We ran DFT (r2SCAN) on Nb2Ir2GaBi (I-42d) and found that its formation energy from the elements is -0.48 eV atom⁻¹.
When LiCu₃ (Pm3̄m, No. 221) is calculated with DFT (r2SCAN) (remark: doubtful: the k-mesh, or the interpolation on it, may be too coarse), the DOS within ~0.2 eV of E_F is 0.331 states/eV per atom and the mean Fermi velocity ⟨v_F⟩ is 7.787 10⁵ m/s.
When NiTa₂Se₆ (C2/m, No. 12) is calculated with DFT (PBEsol) (remark: doubtful: it includes the strain energy of another functional's geometry), the formation energy from the elements is -0.64 eV atom⁻¹.
When Pb₃STeSe (C2/m, No. 12) (-1.2% biaxial strain in the (100) plane) is calculated with DFT (r2SCAN), the V/N is 29.9 A^3/atom.